DFT results

When the tetragonal Y5Ru4Ni (110) surface (P4/mmm) (4.8 Å thick film) is calculated with r2SCAN+rVV10, the electron work function is 3.06 eV.
We ran PBEsol on the rhombohedral ordered In0.5Ga1.5NSb (11-20) surface (R3m) (9.5 Å thick film) and found that its electron work function is 4.26 eV.
When the tetragonal SrMgLaIn (110) surface (P4mm) (5.6 Å thick film) is calculated with HSE06, the electron work function is 2.85 eV.
When the Al (001) surface (8.0 Å thick film) is calculated with LDA, the electron work function is 4.44 eV. When the (001) surface of Al (Fm-3m) is measured, the work function is 4.41 eV (fcc, (001) face).
When the tetragonal YNi4Sb2 (100) surface (P42/mnm) (11.1 Å thick film) is calculated with r2SCAN, the electron work function is 4.06 eV.
When the monoclinic Ba4PdAu (001) surface (C2/c) (6.4 Å thick film) is calculated with optB88-vdW, the electron work function is 1.30 eV.
When the trigonal La3ZnIn2 (10-10) surface (P-3m1) (14.1 Å thick film) is calculated with r2SCAN+D3(BJ)+SOC, the electron work function is 3.08 eV.
We ran r2SCAN on the (11-20) surface of CaIn2Ge2 (P-3m1) (6.6 Å film) and found that its electron work function is 4.34 eV.
When the (10-10) surface of Sc6PtSe2 (P-62m) (19.4 Å film) is calculated with r2SCAN, the electron work function is 3.31 eV.
When the (10-10) surface of ZrTaCSn (P-3m1) (11.4 Å film) is calculated with r2SCAN+D3(BJ), the electron work function is 3.68 eV.
When a (010)-oriented film of Cu5Sb (≈8-Å-thick layer) is calculated with r2SCAN, the electron work function is 4.41 eV.
We ran WC on the hexagonal Pt5Al (10-10) surface (P-62m) (12.4 Å thick film) and found that its electron work function is 5.31 eV.
We ran PBEsol on the (010) surface of Sc4BBr3Cl2 (C2/m) (7.2 Å film) and found that its electron work function is 2.91 eV.
When the orthorhombic ordered Ga0.6Al0.4P0.8Sb0.2 (010) surface (Imm2) (5.9 Å thick film) is calculated with HSE06, the electron work function is 5.01 eV.
We ran HSE06 on a two-dimensional crystal of monoclinic PdV2S2Se4 (C2/m) (2L) (remark: doubtful) and found that its electron work function is 5.36 eV.
We ran r2SCAN on the rhombohedral Y2SnC (11-20) surface (R-3m) (7.2 Å thick film) and found that its electron work function is 2.23 eV.
When the orthorhombic TaNb2Mo3 (001) surface (Pmma) (9.6 Å thick film) is calculated with HSE06, the electron work function is 3.69 eV.
When the rhombohedral SrRh2Zn (10-10) surface (R-3m) (7.6 Å thick film) is calculated with HSE06, the electron work function is 3.62 eV.
When the tetragonal TaW2Mo4 (110) surface (I4mm) (8.9 Å thick film) is calculated with HSE06, the electron work function is 4.73 eV.
We ran optPBE-vdW on a (100)-oriented film of SrMnSi (thickness t ≈ 10 Å (ordered-cell indices), La substitution at the outermost Sr sites) (remark: doubtful) and found that its electron work function is 3.31 eV.
When the trigonal MnFe4Co (11-20) surface (P3m1) (7.3 Å thick film) is calculated with PBEsol (remark: doubtful), the electron work function is 4.21 eV.
When the (100) surface of LaIr2GaGe (P4/nmm) (6.3 Å film) is calculated with rev-vdW-DF2, the electron work function is 4.13 eV.
We ran optB86b-vdW on the trigonal Sc2Ir3Zn (11-20) surface (P-3m1) (13.3 Å thick film) and found that its electron work function is 4.56 eV.
We ran r2SCAN on the (10-10) surface of MoNi2 (P6/mmm) (10.5 Å film) and found that its electron work function is 4.85 eV.